{"formula": "RbK2InCl4", "sg": "#10", "case": "(001) biaxial strain, ε = +0.75%", "xc": "PET-OMat-S (machine-learned potential)", "E_strained − E_unstrained [meV per atom]": 0.285, "average in-plane stress (tensile positive) [GPa]": 0.177}
{"formula": "K2S2O5", "sg": "P21/m", "case": "-0.75% biaxial strain in the (001) plane", "xc": "DFT (r2SCAN)", "E_strained − E_unstrained [meV per atom]": 0.372, "average in-plane stress (tensile positive) [GPa]": -0.457}
{"formula": "Sn3As2SeS5", "sg": "#1", "case": "(010) biaxial strain, ε = +1%", "xc": "DFT-PBEsol", "E_strained − E_unstrained [meV per atom]": 0.614, "average in-plane stress (tensile positive) [GPa]": 0.393}
{"formula": "cubic Hf3N4", "case": "-3% uniaxial deformation along [110]", "xc": "DFT (r2SCAN)", "E_strained − E_unstrained [meV per atom]": 10.53, "stress along the uniaxial loading direction (positive for tension) [GPa]": -11.04}
{"formula": "MgHg6Te7", "sg": "#160", "case": "-1.6% uniaxial deformation along [0001]", "xc": "PET-MAD-S 1.6+D3(BJ) (machine-learned potential)", "E_strained − E_unstrained [meV per atom]": 1.007, "stress along the uniaxial loading direction (positive for tension) [GPa]": -0.643}
{"formula": "Rb2HfIBr5", "sg": "#107", "case": "under +0.75% shear between [110] and [001]", "xc": "DFT-PBEsol", "E_strained − E_unstrained [meV per atom]": 0.048, "shear stress [GPa]": 0.059}
{"formula": "KTlI2", "sg": "#160", "case": "+4.5% uniaxial deformation along [11-20]", "xc": "r2SCAN+SOC", "E_strained − E_unstrained [meV per atom]": 2.628, "stress along the uniaxial loading direction (positive for tension) [GPa]": 0.421}
{"formula": "Hg2Zn4S3Se3", "sg": "P3m1", "case": "+1% uniaxial strain along [0001]", "xc": "DFT-PBEsol", "E_strained − E_unstrained [meV per atom]": 0.656, "stress along the uniaxial loading direction (positive for tension) [GPa]": 0.931}
{"formula": "Mg6SSe2Te3", "sg": "#6", "case": "(100) biaxial strain, ε = +2.4%", "xc": "DFT (LDA)", "E_strained − E_unstrained [meV per atom]": 6.193, "average in-plane stress (tensile positive) [GPa]": 1.450}
{"formula": "zinc-blende CdSe", "case": "biaxially strained by +2.4% in the (110) plane, cell otherwise fixed", "xc": "Stillinger-Weber (force field)", "E_strained − E_unstrained [meV per atom]": 12.40, "average in-plane stress (tensile positive) [GPa]": 2.868}
{"formula": "ordered Sc0.5Al0.5N", "sg": "#160", "case": "+2% uniaxial deformation along [0001]", "xc": "PET-MAD-S 1.6 (machine-learned potential)", "E_strained − E_unstrained [meV per atom]": 4.535, "stress along the uniaxial loading direction (positive for tension) [GPa]": 6.024}
{"formula": "Ba3OS2", "sg": "#164", "case": "+1.6% uniaxial deformation along [1-100]", "xc": "DFT-PBEsol", "E_strained − E_unstrained [meV per atom]": 0.969, "stress along the uniaxial loading direction (positive for tension) [GPa]": 0.693}
{"formula": "SrAg2PbCl6", "sg": "#148", "case": "+1.5% uniaxial deformation along [1-100]", "xc": "DFT (LDA)", "E_strained − E_unstrained [meV per atom]": 0.196, "stress along the uniaxial loading direction (positive for tension) [GPa]": 0.164}
{"formula": "ScInS2", "sg": "#166", "case": "(0001) biaxial strain, ε = -1.5%", "xc": "DFT (r2SCAN)", "E_strained − E_unstrained [meV per atom]": 3.881, "average in-plane stress (tensile positive) [GPa]": -1.758}
{"formula": "BaS3", "sg": "#41", "case": "+2.4% uniaxial deformation along [010]", "xc": "OFR2", "E_strained − E_unstrained [meV per atom]": 1.514, "stress along the uniaxial loading direction (positive for tension) [GPa]": 0.797}
{"formula": "BaGaAlSe4", "sg": "#125", "case": "biaxially strained by +1.5% in the (001) plane, cell otherwise fixed", "xc": "rVV10", "E_strained − E_unstrained [meV per atom]": 2.708, "average in-plane stress (tensile positive) [GPa]": 0.936}
{"formula": "Au2AgIn2Sn", "sg": "#115", "case": "biaxially strained by -2.25% in the (001) plane, cell otherwise fixed", "xc": "r2SCAN+SOC", "remark": "doubtful", "E_strained − E_unstrained [meV per atom]": 12.52}
{"formula": "K3ZnF6", "sg": "#2", "case": "(001) biaxial strain, ε = -1.5%", "xc": "hybrid DFT (HSE06)", "E_strained − E_unstrained [meV per atom]": 0.949, "average in-plane stress (tensile positive) [GPa]": -0.626}
{"formula": "Al3P2Sb", "sg": "#156", "case": "-0.8% uniaxial deformation along [11-20]", "xc": "DFT-PBEsol", "E_strained − E_unstrained [meV per atom]": 0.500, "stress along the uniaxial loading direction (positive for tension) [GPa]": -0.839}
{"formula": "L12 Pt3Ag", "sg": "#221", "case": "+1% uniaxial deformation along [110]", "xc": "PET-OMat-S (machine-learned potential)", "E_strained − E_unstrained [meV per atom]": 0.743, "stress along the uniaxial loading direction (positive for tension) [GPa]": 1.463}
{"formula": "CsSrH2F", "sg": "#123", "case": "(001) biaxial strain, ε = +3%", "xc": "r2SCAN+D3(BJ)", "E_strained − E_unstrained [meV per atom]": 6.117, "average in-plane stress (tensile positive) [GPa]": 1.389}
{"formula": "PtS2Cl2", "sg": "#12", "case": "ε = +2.4% along [010], all other strain components zero", "xc": "vdW-DF3-opt2", "E_strained − E_unstrained [meV per atom]": 4.282, "stress along the uniaxial loading direction (positive for tension) [GPa]": 3.005}
{"formula": "rhombohedral perovskite KNbO3", "case": "+0.5% uniaxial deformation along [1-100]", "xc": "AM05", "remark": "doubtful: the cells may differ in a second way, such as a distortion that only some of them made, so their differences needn't come from the stated change", "E_strained − E_unstrained [meV per atom]": 0.003, "stress along the uniaxial loading direction (positive for tension) [GPa]": 0.136}
{"formula": "MgCd3S3Se", "sg": "#156", "case": "(0001) biaxial strain, ε = +1.2%", "xc": "DFT-PBEsol", "E_strained − E_unstrained [meV per atom]": 1.983, "average in-plane stress (tensile positive) [GPa]": 1.052}
{"formula": "BaSrAl2Ga2O8", "sg": "#147", "case": "(0001) biaxial strain, ε = +0.5%", "xc": "WC", "E_strained − E_unstrained [meV per atom]": 0.479, "average in-plane stress (tensile positive) [GPa]": 1.072}
{"formula": "Hf2NbV5S12", "sg": "#1", "case": "(001) biaxial strain, ε = +2.4%", "xc": "DFT (r2SCAN)", "E_strained − E_unstrained [meV per atom]": 8.763, "average in-plane stress (tensile positive) [GPa]": 2.774}
{"formula": "LiRhF4", "sg": "#65", "case": "-1.2% uniaxial deformation along [010]", "xc": "DFT (r2SCAN)", "E_strained − E_unstrained [meV per atom]": 0.279, "stress along the uniaxial loading direction (positive for tension) [GPa]": -0.688}
{"formula": "lonsdaleite Ge", "case": "(11-20) biaxial strain, ε = +1.2%", "xc": "GFN1-xTB (tight binding)", "E_strained − E_unstrained [meV per atom]": 2.840, "average in-plane stress (tensile positive) [GPa]": 1.542}
{"formula": "KRhSe2", "sg": "#160", "case": "(0001) biaxial strain, ε = -1.5%", "xc": "DFT-PBEsol", "E_strained − E_unstrained [meV per atom]": 4.163, "average in-plane stress (tensile positive) [GPa]": -2.008}
{"formula": "GaAl2As3", "sg": "#156", "case": "(10-10) biaxial strain, ε = -2%", "xc": "DFT-PBEsol", "E_strained − E_unstrained [meV per atom]": 8.641, "average in-plane stress (tensile positive) [GPa]": -3.022}
{"formula": "ordered Sn0.5Ge0.5Se2", "sg": "#12", "case": "(100) biaxial strain, ε = +0.75%", "xc": "PET-OMAD-S+D3(BJ) (machine-learned potential)", "remark": "doubtful: it relaxed to a cell whose proportions differ from the given one's by over 8%", "E_strained − E_unstrained [meV per atom]": 0.377, "average in-plane stress (tensile positive) [GPa]": 0.422}
{"formula": "clausthalite (PbSe)", "case": "under +1.8% shear between [001] and [110]", "xc": "DFT (r2SCAN)", "E_strained − E_unstrained [meV per atom]": 0.545, "shear stress [GPa]": 0.329}